First-principles data

Within HSE06, Ruddlesden-Popper Sr2SnO4 (space group I4/mmm) (at 3 GPa) is found to have a volume of 14.5 Å³ per atom.

Nb4W2CoNi (space group R-3m) (-1% biaxial strain in the (0001) plane) was studied in r²SCAN, where its volume equals 15.7 Å³ per atom.